First-principles data

We ran HSE06 + spin-orbit coupling on free carriers (electrons) in orthorhombic Cs2Te5 (space group Cmcm) and found that its highest power factor over relaxation time (300 K) is 12 ×10¹⁰ W/(m K² s), its highest power factor over relaxation time (600 K) is 34 ×10¹⁰ W/(m K² s) and its highest power factor over relaxation time (900 K) is 54 ×10¹⁰ W/(m K² s). We ran HSE06 + spin-orbit coupling on free carriers (electrons) in hexagonal BiCFO3 (space group P-62m) and found that its Seebeck coefficient at 900 K (doping 1e+18 per cm³) is -704 μV/K, its Seebeck coefficient at 900 K (doping 1e+19 per cm³) is -506 μV/K, its Seebeck coefficient at 900 K (doping 1e+20 per cm³) is -310 μV/K and its Seebeck coefficient at 900 K (doping 1e+21 per cm³) is -139 μV/K. We ran r2SCAN on monoclinic Ag2Cr2S6Sb (space group C2/m) (temp. 600 K) and found that its frequency below which heat is carried in 100 nm grains (50%) is 78 cm-1 and its frequency below which heat is carried in 100 nm grains (90%) is 173 cm-1. We ran r2SCAN+rVV10 on monoclinic Ac2NaTe4Tl (space group P2/m) and found that its rms displacement along one axis at 298 K (Na) is 0.199 Å, its rms displacement along one axis at 298 K (Tl) is 0.144 Å, its rms displacement along one axis at 298 K (Ac) is 0.112 Å and its rms displacement along one axis at 298 K (Te) is 0.118 Å.